DFT-PBEsol predicts that sodium silver gold fluoride (Na2AgAuF4) (Pm) (remark: doubtful: the cell and its end members may not have kept one structure) has an energy of mixing from NaAgF2 and NaAuF2 in the P21/m structure of 16.02 meV/atom.